At the DFT-HSE06 level, the Pd_Pt defect (next to 4 Pt and 8 Ti) in Ti5Pt3 (Cmmm) (1 of 12 replaced) shows a substitution energy E_sub of 0.8 eV. According to TM, InGaSTe (R3m) has an electron band mass of 0.14 m0.